Calculated properties

According to HSE06 on r2SCAN+rVV10 geometries, γ-InSe (R3m) with Br on 6.25% of the Se sites (1.1×10²¹ cm⁻³) (bulk layered crystal, periodic array of neutral dopants, site beside 3 In (in its layer's upper half, along z), at the undoped r2SCAN+rVV10 lattice, site symmetry 3m, no spin-orbit coupling) (remark: not checked against measurements; another form is close in energy, and other methods may prefer it; its carriers are neither clearly free nor bound) has a calculated mean energy of the majority-spin impurity band in the gap (above the valence band edge) of 1.18 eV, a calculated bottom of the majority-spin impurity band in the gap (above the valence band edge) of 0.65 eV, a calculated top of the majority-spin impurity band in the gap (above the valence band edge) of 1.40 eV, a filling of the majority-spin impurity band in the gap of 90 %, a share on Br of the majority-spin impurity band in the gap of 11 % and a share on Br's neighbors of the majority-spin impurity band in the gap of 37 %.

According to LAK on r2SCAN+rVV10 geometries, 2H-MoSe2 (P63/mmc) substitutionally doped with bromine to 3.2×10²⁰ cm⁻³ (1% of the selenium sites) (neutral dopants periodically arranged in the layered bulk, cell fixed to the undoped r2SCAN+rVV10 one, spin-orbit interaction omitted) (remark: not checked against measurements; its carriers are neither clearly free nor bound) has a calculated mean energy of the majority-spin impurity band in the gap (above the valence band edge) of 1.02 eV, a calculated bottom of the majority-spin impurity band in the gap (above the valence band edge) of 0.96 eV, a calculated top of the majority-spin impurity band in the gap (above the valence band edge) of 1.06 eV, a filling of the majority-spin impurity band in the gap of 51 %, a share on Br of the majority-spin impurity band in the gap of 5 % and a share on Br's neighbors of the majority-spin impurity band in the gap of 53 %.

According to HSE06 on r2SCAN+rVV10 geometries, the 2H polytype of MoSe2 (P63/mmc) with chlorine replacing 6.25% of the selenium (2.0×10²¹ dopant atoms per cm³) (3D bulk layered phase, charge-neutral ordered dopants, undoped r2SCAN+rVV10 cell, 3m dopant site, no spin-orbit) (remark: not checked against measurements; another form is close in energy, and other methods may prefer it; its carriers are neither clearly free nor bound) has a calculated mean energy of the majority-spin impurity band in the gap (above the valence band edge) of 1.01 eV, a calculated bottom of the majority-spin impurity band in the gap (above the valence band edge) of 0.58 eV, a calculated top of the majority-spin impurity band in the gap (above the valence band edge) of 1.59 eV, a filling of the majority-spin impurity band in the gap of 89 %, a share on Cl of the majority-spin impurity band in the gap of 6 % and a share on Cl's neighbors of the majority-spin impurity band in the gap of 82 %.

According to LAK on r2SCAN geometries, ZnSe (F-43m) with Sb on 6.25% of the Se sites (1.4×10²¹ cm⁻³) (periodic array of neutral dopants, at the undoped r2SCAN lattice, no spin-orbit coupling) (remark: not checked against measurements; its carriers are neither clearly free nor bound; the valence band edge is ill-defined) has a calculated mean energy of the majority-spin impurity band in the gap (above the valence band edge) of 0.24 eV, a calculated bottom of the majority-spin impurity band in the gap (above the valence band edge) of -0.02 eV, a calculated top of the majority-spin impurity band in the gap (above the valence band edge) of 0.48 eV, a filling of the majority-spin impurity band in the gap of 94 %, a share on Sb of the majority-spin impurity band in the gap of 36 % and a share on Sb's neighbors of the majority-spin impurity band in the gap of 18 %.